Task: estimate the r2SCAN+D3(BJ) result for trigonal PtTiS₃Te in P3m1, No. 156 (on the lattice of ZrPtS3Te) (remark: doubtful).
Answer: lowest optical phonon at the zone centre (negative if imaginary) -36.12 cm⁻¹

Task: estimate the PBEsol result for trigonal VTa₅CN₅ in P3m1, No. 156.
Answer: phonon-limited resistivity at 300 K 24.1 μΩ cm

Task: estimate the LDA result for trigonal Al₃InN₂P₂ in P3m1, No. 156 (remark: without LO-TO splitting).
Answer: highest zone-center phonon frequency 696 cm-1

Q: What does SevenNet-l3i5 (machine-learned potential) give for tetragonal GaV₄Si in P4/mmm, No. 123 (remark: without LO-TO splitting)?
A: The highest zone-center phonon frequency is 310 cm-1.